{"compound": "LaAgRu4O12", "space_group": "C2/m, monoclinic", "method": "DFT-r2SCAN", "shear modulus of elasticity [GPa]": 39, "Young's modulus (Y) [GPa]": 105}
{"compound": "HfZrO", "space_group": "P2_1/c, monoclinic", "system": "(1 0 -2) facet", "method": "DFT-r2SCAN", "work function φ [eV]": 3.61}
{"compound": "Tm3S4", "space_group": "I4/mmm, tetragonal", "system": "(1 0 0) facet", "method": "r²SCAN+rVV10", "work function φ [eV]": 3.06}
{"compound": "barium yttrium niobate (Ba2YNbO6)", "space_group": "Fm-3m, cubic", "method": "DFT-r2SCAN", "magnetic moment [μB/atom]": 0.00}
{"compound": "LiSi11B6", "space_group": "Cmce, orthorhombic", "method": "DFT-r2SCAN", "R(58.4 nm) from TDDFT [%]": 7.1, "R(30.4 nm) from TDDFT [%]": 0.25, "TD-DFT optical penetration depth δp at λ = 58.4 nm [nm]": 37.3, "TD-DFT optical penetration depth δp at λ = 30.4 nm [nm]": 173.9}
{"compound": "Cu6Zn6Al", "space_group": "I4/mmm, tetragonal", "method": "DFT-r2SCAN", "r2SCAN resistivity of a square wire of width 8 nm at 300 K [μΩ cm]": 13.2}
{"compound": "Na3BiSb2Se6", "space_group": "P-1, triclinic", "method": "DFT-r2SCAN", "formation energy from the elements [eV per atom]": -0.77}
{"compound": "Ti4V4Fe15Si9", "space_group": "R3m, rhombohedral", "method": "DFT-r2SCAN", "formation energy from the elements [eV per atom]": -0.40}